Computed values

r²SCAN run on SrNb2F11 (Ibam) (remark: has imaginary modes; may be too low, without LO-TO splitting) finished: largest phonon frequency in the Brillouin zone = 678 cm⁻¹
r2SCAN+rVV10 run on Mg2CdTe3 (Cc), at 300 K finished: upper cut-off frequency enclosing 50% of the integrated spectral thermal conductivity κ(ω) = 22 cm⁻¹, upper cut-off frequency enclosing 90% of the integrated spectral thermal conductivity κ(ω) = 63 cm⁻¹